## hexagonal lanthana
PBEsol results
⟨ε$_∞$⟩: 4.809
experiment: electronic permittivity 4 (from refractive index squared)

## Ge1 Hf1 O4 in Cmmm, #65
PBEsol results
⟨ε$_∞$⟩: 4.724

## ZnTe in F-43m, -1.5% uniaxial strain along [110]
PBE results
remark: doubtful
⟨ε$_∞$⟩: 9.037
experiment: unstrained ZnTe (F-43m): electronic permittivity 7.3 (optical dielectric constant)

## CuAu-ordered InGaP$_2$, under biaxial strain of +1.5% in the (001) plane
PBE results
remark: doubtful
⟨ε$_∞$⟩: 11.90